First-principles data

crystal & space group & case & method & remark & result \\
\hline
F at the S position paired with a vacancy of S across the layer in a free-standing 2H-MoS$_{2}$ monolayer & - & - & rev-vdW-DF2 & not checked against measurements & binding energy (positive if they attract) (between neutral defects) 0.30 eV \\
Al$_{2}$Y intermetallic & Fd$\bar{3}$m, cubic & substitutional Y on the Al sublattice paired with a single Al vacancy & DFT (r2SCAN) & not checked against measurements & binding energy (positive if they attract) (Al vacancy and Y on Al's site) 0.57 eV \\
Ti on W's site beside O on Se's site in free-standing monolayer 2H-WSe2 & - & - & r2SCAN+rVV10 & not checked against measurements & binding energy (positive if they attract) (between neutral defects) 0.34 eV \\
rhodium silicide RhSi & P2$_{1}$3, cubic & substitutional Si on the Rh sublattice paired with a single Rh vacancy & RPBE & not checked against measurements & binding energy (positive if they attract) (Rh vacancy and Si on Rh's site) -0.05 eV \\
Ta_W-V_S defect pair in a free-standing 2H-WS$_{2}$ monolayer & - & - & rev-vdW-DF2 & not checked against measurements & binding energy (positive if they attract) (between neutral defects) 0.04 eV \\
substitutional N at one Se site next to a vacant Se site in the same Se plane of freestanding single-layer 2H-MoSe$_{2}$ & - & - & r2SCAN+rVV10 & not checked against measurements & binding energy (positive if they attract) (between neutral defects) 0.10 eV \\
Os$_{2}$Al$_{3}$ intermetallic & I4/mmm, tetragonal & substitutional Os on the Al sublattice paired with a single Al vacancy & DFT (r2SCAN) & not checked against measurements; its lowest form is Os vacancy plus 2 × Os on Al's site; uses lower magnetic states in which it wasn't relaxed & binding energy (positive if they attract) (Os vacancy and 2 × Os on Al's site) 1.25 eV \\
tantalum silicide TaSi$_{2}$ & P6$_{2}$22, hexagonal & substitutional Ta on the Si sublattice paired with a single Si vacancy & DFT-PBEsol & not checked against measurements & binding energy (positive if they attract) (Si vacancy and Ta on Si's site) 1.38 eV \\
cobalt silicide CoSi & P2$_{1}$3, cubic & substitutional Co on the Si sublattice paired with a single Si vacancy & DFT-PBEsol & not checked against measurements; uses lower magnetic states in which it wasn't relaxed & binding energy (positive if they attract) (Si vacancy and Co on Si's site) 0.07 eV \\
Au on Pt's site beside a vacancy of Se in free-standing monolayer 1T-PtSe2 & - & - & r2SCAN+rVV10 & depends on the cell's size; not checked against measurements & binding energy (positive if they attract) (between neutral defects) 0.87 eV \\
Cu$_{3}$Al intermetallic & Pmmn, orthorhombic & substitutional Al on the Cu sublattice paired with a single Cu vacancy, with the a axis shorter than b & DFT (r2SCAN) & not checked against measurements & binding energy (positive if they attract) (Cu vacancy and Al on Cu's site) 0.04 eV \\
Al$_{3}$Zr intermetallic & I4/mmm, tetragonal & substitutional Zr on the Al sublattice paired with a single Al vacancy, D023 structure & DFT (r2SCAN) & not checked against measurements & binding energy (positive if they attract) (Al vacancy and Zr on Al's site) 0.12 eV \\
Ag on Pd's site beside a vacancy of Se in free-standing monolayer PdSe2 (pentagonal) & - & - & r2SCAN+rVV10 & not checked against measurements & binding energy (positive if they attract) (between neutral defects) 0.63 eV \\
vacancy of B beside a vacancy of N in free-standing monolayer h-BN & - & - & hybrid DFT (HSE06) & not checked against measurements & binding energy (positive if they attract) (between neutral defects) 6.72 eV \\
nickel silicide Ni$_{3}$Si & Pm$\bar{3}$m, cubic & Ni–Si vacancy pair & DFT-PBEsol & not checked against measurements; uses lower magnetic states in which it wasn't relaxed & binding energy (positive if they attract) (Si vacancy and Ni vacancy) 0.02 eV \\
palladium silicide Pd$_{2}$Si & P$\bar{6}$2m, hexagonal & substitutional Si on the Pd sublattice paired with a single Pd vacancy & DFT-PBEsol & not checked against measurements; its lowest form is 2 × Pd vacancy plus Si interstitial; may not be converged with the cell's size; may depend on the cell's size; the crystal distorts easily, so it may depend on the cell & binding energy (positive if they attract) (2 × Pd vacancy and Si interstitial) 0.16 eV \\